With r²SCAN+rVV10, we obtain for Rb2NaAsBr6 (space group P21/c) an occupation n_4p per Rb atom of 6.0, a band center ε_4p − E_VBM of occupied Rb states of -9.28 eV, an occupation n_4s per As atom of 2.0, a band center ε_4s − E_VBM of occupied As states of -9.25 eV, an occupation n_4p per As atom of 2.4 and an occupation n_4p per Br atom of 5.5.
Calculations on Zr6CoGa2 (space group P-62m) with r2SCAN meta-GGA yield an occupation n_4p per Ga atom of 2.4 and an occupied Ga 4p band center relative to the Fermi level of -2.01 eV.
With r²SCAN+rVV10, we obtain for BaMg6Bi4 (space group I4/mmm) an occupation n_5p per Ba atom of 6.0, an occupied Ba 5p band center relative to the Fermi level of -14.86 eV, an occupation n_6s per Bi atom of 1.9, an occupied Bi 6s band center relative to the Fermi level of -11.74 eV, an occupation n_6p per Bi atom of 4.8 and an occupied Bi 6p band center relative to the Fermi level of -3.29 eV.
With r2SCAN meta-GGA, we obtain for TaNi12Sn3 (space group P4/mmm) an occupation n_5d per Ta atom of 4.1, an occupied Ta 5d band center relative to the Fermi level of -3.81 eV, an occupation n_3d per Ni atom of 8.9, an occupied Ni 3d band center relative to the Fermi level of -2.11 eV, an occupation n_5s per Sn atom of 1.5 and an occupied Sn 5s band center relative to the Fermi level of -8.79 eV.
With r2SCAN meta-GGA, we obtain for Mg2Ir3Ge2 (space group R-3m) an occupation n_5d per Ir atom of 8.3, an occupied Ir 5d band center relative to the Fermi level of -2.88 eV, an occupation n_4s per Ge atom of 1.5, an occupied Ge 4s band center relative to the Fermi level of -9.68 eV, an occupation n_4p per Ge atom of 3.0 and an occupied Ge 4p band center relative to the Fermi level of -4.42 eV.
With r2SCAN meta-GGA, we obtain for PtAlRhO6 (space group P-31c) an occupation n_2p per O atom of 4.9 and an occupied O 2p band center relative to the Fermi level of -4.14 eV.
Calculations on AcNiSn2 (space group Cmcm) with r2SCAN meta-GGA yield an occupation n_6d per Ac atom of 2.3, an occupied Ac 6d band center relative to the Fermi level of -2.69 eV, an occupation n_5f per Ac atom of 0.4, an occupied Ac 5f band center relative to the Fermi level of -3.06 eV, an occupation n_3d per Ni atom of 8.9 and an occupied Ni 3d band center relative to the Fermi level of -1.79 eV.
Calculations on Ti3O3N2 (space group Cm) with r2SCAN meta-GGA yield an occupation n_3d per Ti atom of 2.0, a band center ε_3d − E_VBM of occupied Ti states of -3.34 eV, an occupation n_2p per O atom of 4.9, a band center ε_2p − E_VBM of occupied O states of -3.61 eV, an occupation n_2p per N atom of 4.1 and a band center ε_2p − E_VBM of occupied N states of -1.99 eV.
With r2SCAN meta-GGA, we obtain for Pr3NS3 (space group Pnma) an occupation n_5d per Pr atom of 1.7, a band center ε_5d − E_VBM of occupied Pr states of -2.76 eV, an occupation n_2p per N atom of 4.0, a band center ε_2p − E_VBM of occupied N states of -0.96 eV, an occupation n_3p per S atom of 4.8 and a band center ε_3p − E_VBM of occupied S states of -2.07 eV.
Calculations on KLiAg2Cl4 (space group I222) with r²SCAN+rVV10 yield an occupation n_3p per K atom of 6.0, a band center ε_3p − E_VBM of occupied K states of -13.03 eV, an occupation n_4d per Ag atom of 9.9, a band center ε_4d − E_VBM of occupied Ag states of -2.88 eV, an occupation n_3p per Cl atom of 5.7 and a band center ε_3p − E_VBM of occupied Cl states of -3.25 eV.
With r2SCAN meta-GGA, we obtain for Sr4Ti3Nb2O15 (space group R-3m) an occupation n_3d per Ti atom of 2.0, a band center ε_3d − E_VBM of occupied Ti states of -3.31 eV, an occupation n_4d per Nb atom of 2.5, a band center ε_4d − E_VBM of occupied Nb states of -3.99 eV, an occupation n_2p per O atom of 5.0 and a band center ε_2p − E_VBM of occupied O states of -2.33 eV.
With r2SCAN meta-GGA, we obtain for YSc5N6 (space group C2/m) an occupation n_4d per Y atom of 1.5, a band center ε_4d − E_VBM of occupied Y states of -2.66 eV, an occupation n_3d per Sc atom of 1.4, a band center ε_3d − E_VBM of occupied Sc states of -2.42 eV, an occupation n_2p per N atom of 4.3 and a band center ε_2p − E_VBM of occupied N states of -2.36 eV.
With r²SCAN+rVV10, we obtain for Rb2LuScS4 (space group P-3m1) an occupation n_4p per Rb atom of 6.0, a band center ε_4p − E_VBM of occupied Rb states of -10.50 eV, an occupation n_5d per Lu atom of 1.9, an occupation n_4f per Lu atom of 14, a band center ε_4f − E_VBM of occupied Lu states of -3.51 eV and an occupation n_3d per Sc atom of 1.5.
Calculations on Sr2LaMn2O7 (space group I4mm) with r²SCAN+U yield an occupation n_5d per La atom of 1.2, an occupied La 5d band center relative to the Fermi level of -3.86 eV, an occupation n_4f per La atom of 0.2, an occupied La 4f band center relative to the Fermi level of -3.06 eV, an occupation n_3d per Mn atom of 4.9 and an occupied Mn 3d band center relative to the Fermi level of -4.54 eV.
With r2SCAN meta-GGA, we obtain for TiNb4Zn (space group P4/mmm) an occupation n_3d per Ti atom of 2.8, an occupied Ti 3d band center relative to the Fermi level of -1.14 eV, an occupation n_4d per Nb atom of 4.4, an occupied Nb 4d band center relative to the Fermi level of -1.66 eV, an occupation n_3d per Zn atom of 9.9 and an occupied Zn 3d band center relative to the Fermi level of -7.18 eV.
Calculations on FrRb2As (space group Cmcm) with r²SCAN+rVV10 yield an occupation n_4p per Rb atom of 6.0, an occupied Rb 4p band center relative to the Fermi level of -12.49 eV, an occupation n_4s per As atom of 1.8, an occupied As 4s band center relative to the Fermi level of -8.62 eV, an occupation n_4p per As atom of 4.7 and an occupied As 4p band center relative to the Fermi level of -0.49 eV.
With r2SCAN meta-GGA, we obtain for Rb2HgCdF6 (space group Fm-3m) an occupation n_2p per F atom of 5.8 and a band center ε_2p − E_VBM of occupied F states of -2.56 eV.
With r2SCAN meta-GGA, we obtain for LiPbNpO5 (space group C2/c) an occupation n_5f per Np atom of 3.5, a band center ε_5f − E_VBM of occupied Np states of -1.98 eV, an occupation n_2p per O atom of 4.6 and a band center ε_2p − E_VBM of occupied O states of -2.15 eV.
With r2SCAN meta-GGA, we obtain for PuNi4Au (space group F-43m) an occupation n_6d per Pu atom of 3.3, an occupied Pu 6d band center relative to the Fermi level of -3.25 eV, an occupation n_5f per Pu atom of 5.2, an occupied Pu 5f band center relative to the Fermi level of -1.44 eV, an occupation n_3d per Ni atom of 8.8 and an occupied Ni 3d band center relative to the Fermi level of -1.76 eV.
With r²SCAN+rVV10, we obtain for ThNBr (space group P4/nmm) an occupation n_6d per Th atom of 1.9, a band center ε_6d − E_VBM of occupied Th states of -2.78 eV, an occupation n_5f per Th atom of 0.7, a band center ε_5f − E_VBM of occupied Th states of -1.30 eV, an occupation n_2p per N atom of 3.8 and a band center ε_2p − E_VBM of occupied N states of -1.45 eV.
With r2SCAN meta-GGA, we obtain for Zr3Ru3SiP2 (space group P-62m) an occupation n_3p per P atom of 3.6 and an occupied P 3p band center relative to the Fermi level of -4.92 eV.
With r²SCAN+U, we obtain for NiMn2SnO6 (space group P1) an occupation n_5p per Sn atom of 0.9, a band center ε_5p − E_VBM of occupied Sn states of -5.45 eV, an occupation n_2p per O atom of 5.1 and a band center ε_2p − E_VBM of occupied O states of -4.02 eV.
With r²SCAN+rVV10, we obtain for C6H5N3O2 (space group P212121) an occupation n_2p per N atom of 2.5 and a band center ε_2p − E_VBM of occupied N states of -7.65 eV.
Calculations on Hf3V2Ge3 (space group P63/mcm) with r2SCAN meta-GGA yield an occupation n_5d per Hf atom of 3.2, an occupied Hf 5d band center relative to the Fermi level of -2.45 eV, an occupation n_3d per V atom of 3.9, an occupied V 3d band center relative to the Fermi level of -1.79 eV, an occupation n_4s per Ge atom of 1.3 and an occupied Ge 4s band center relative to the Fermi level of -9.53 eV.
Calculations on Zr2AlC (space group R-3m) with r2SCAN meta-GGA yield an occupation n_4d per Zr atom of 2.9, an occupied Zr 4d band center relative to the Fermi level of -2.46 eV, an occupation n_3p per Al atom of 2.3, an occupied Al 3p band center relative to the Fermi level of -2.10 eV, an occupation n_2p per C atom of 3.2 and an occupied C 2p band center relative to the Fermi level of -3.18 eV.
With r2SCAN meta-GGA, we obtain for CaLa2Ru (space group P21/m) an occupation n_5d per La atom of 2.2, an occupied La 5d band center relative to the Fermi level of -1.61 eV, an occupation n_4f per La atom of 0.2, an occupied La 4f band center relative to the Fermi level of -1.61 eV, an occupation n_4d per Ru atom of 7.4 and an occupied Ru 4d band center relative to the Fermi level of -2.02 eV.
Calculations on Mg2Co3Ni (space group R-3m) with r2SCAN meta-GGA yield an occupation n_3d per Co atom of 7.9, an occupied Co 3d band center relative to the Fermi level of -2.62 eV, an occupation n_3d per Ni atom of 8.9 and an occupied Ni 3d band center relative to the Fermi level of -2.16 eV.
Calculations on Sr3LaBiCu2HgO10 (space group P1) with r²SCAN+U yield an occupation n_2p per O atom of 5.1 and an occupied O 2p band center relative to the Fermi level of -3.02 eV.
Calculations on La7Pt5In6Ge3 (space group P-6) with r2SCAN meta-GGA yield an occupation n_5s per In atom of 1.2, an occupied In 5s band center relative to the Fermi level of -5.62 eV, an occupation n_5p per In atom of 2.0, an occupied In 5p band center relative to the Fermi level of -2.43 eV, an occupation n_4s per Ge atom of 1.3 and an occupied Ge 4s band center relative to the Fermi level of -8.54 eV.
With r2SCAN meta-GGA, we obtain for Ca2MgAg4Ga3 (space group P-4m2) an occupation n_4d per Ag atom of 9.8, an occupied Ag 4d band center relative to the Fermi level of -5.34 eV, an occupation n_4s per Ga atom of 1.5, an occupied Ga 4s band center relative to the Fermi level of -6.34 eV, an occupation n_4p per Ga atom of 2.9 and an occupied Ga 4p band center relative to the Fermi level of -2.35 eV.
Calculations on MgGaBi (space group Pnma) with r²SCAN+rVV10 yield an occupation n_4s per Ga atom of 1.8, an occupied Ga 4s band center relative to the Fermi level of -5.25 eV, an occupation n_4p per Ga atom of 1.8, an occupation n_6s per Bi atom of 1.7, an occupied Bi 6s band center relative to the Fermi level of -11.28 eV and an occupation n_6p per Bi atom of 3.9.
With r²SCAN+U, we obtain for CuCdF4 (space group I4/mcm) an occupation n_3d per Cu atom of 9.1, a band center ε_3d − E_VBM of occupied Cu states of -2.25 eV, an occupation n_4d per Cd atom of 10, a band center ε_4d − E_VBM of occupied Cd states of -4.96 eV, an occupation n_2p per F atom of 5.7 and a band center ε_2p − E_VBM of occupied F states of -2.33 eV.